* amorphous SiO2 with 4.1 F per nm², RuO4 adsorbed, 1.45 nm² cell: optB88-vdW//r2SCAN+rVV10 (remark: not checked against measurements; one patch of a glass that a learned potential made; the slab has a lower form) adsorption energy for molecular (undissociated) adsorption, negative if favourable -0.60 eV